- WSeTe, sheet, two layers, turned 180°, Se over W: HSE03 computed band gap 1.01 eV
- AlInGa2N2As2 (Pmm2), 1 + 1 superlattice: PBEsol computed band gap 0.00 eV
- NbMoNi₆ (Pmm2), 1 + 1 superlattice: WC computed band gap 0.00 eV
- ZnAl₂S₄, sheet, two layers, parallel, S over a deeper S: PBE+D3(BJ) computed band gap 0.00 eV
- TaW2 (Fmmm): vdW-DF-C09 computed band gap 0.00 eV
- CrSe2, sheet, two layers, parallel, Se over a deeper Se: r²SCAN+rVV10 computed band gap 0.00 eV
- YLuO₃ (P3m1), 1 + 1 superlattice: HSE06@PBE computed band gap 5.95 eV
- Ga₃SbPAs (Pmm2), 1 + 1 superlattice: PBEsol computed band gap 0.19 eV
- Ti₄Ta₂AlCrC₄ (P-3m1), 2 + 2 superlattice: PBEsol computed band gap 0.00 eV
- ordered Ga₁.₅Al₀.₅NP (Cm): PBEsol computed band gap 0.00 eV
- GaTe, sheet: PBE+D3(BJ) computed band gap 1.54 eV
- CaLaBi (Cmm2), 2 + 2 superlattice: PBE computed band gap 0.00 eV
- PtS₂, sheet, two layers, turned 180°, S over S: HSE06@PBE computed band gap 2.14 eV
- ordered Zn₀.₅Hg₀.₅HfO₃ (R32), 1 + 1 superlattice: PBE computed band gap 1.97 eV
- AgCuSn (I4/mmm): LAK computed band gap 0.00 eV
- InGaPAs (Pm), 1 + 1 superlattice: HSE06 computed band gap 0.92 eV